First-principles data

We ran r2SCAN ΔSCF on the (O_{i} + Zr_{Hf}) complex in baddeleyite-type HfO2 (charge +2, atom: Zr with 7 O at 2.05 to 2.41 Å, part of the defect) (remark: such values missed their lab check, which had only other elements) and found that its initial-state component of the Zr 3d XPS chemical shift, referenced to zirconium substituting for hafnium in the 0 charge state is 0.63 eV.